At the HSE06 level, ordered SrHf0.5Zr0.5O3 (space group I4/m) (remark: doubtful: it includes the strain energy of another functional's geometry) shows an alloy formation enthalpy from the I4/mcm parent compounds SrZrO3 and SrHfO3 of -0.013 meV atom⁻¹.